First-principles data

According to RPBE, a 2D sheet of ordered Cd0.75Zn0.25I2 has an ionization energy of 5.99 eV.
According to PET-OMAD-S (machine-learned potential), ordered Ga1.5In0.5BN3 in P3m1, no. 156 (remark: doubtful: it includes the strain energy of another functional's geometry) has a formation energy of 0.18 eV/atom.
At the SevenNet-0 (machine-learned potential) level, MnZn3 in P4/mmm (+0.8% biaxial strain in the (001) plane) (remark: doubtful) shows an energy relative to the unstrained cell of 0.365 meV/atom and a mean in-plane stress, positive in tension of 0.520 GPa.
At the TPSS level, ordered Sn0.5Ge0.5Te2 in Cmmm, no. 65 shows a density of states within about 0.2 eV of the Fermi level of 0.860 states/eV per atom.
At the HSE06@PBE level, Ca2YInTe5 in P21 shows a calculated band gap of 1.49 eV.
According to PBE+U, Eu3Rh2Si2 in Pbcm has a volume of 23.1 Å³/atom.
At the PBE level, ordered AlSb0.6As0.4 in I-4m2, no. 119 shows a formation energy of -0.27 eV/atom.
According to WC, ScPb2NbO6 in Amm2, no. 38 (remark: doubtful: it includes the strain energy of another functional's geometry) has a formation energy of -2.36 eV/atom.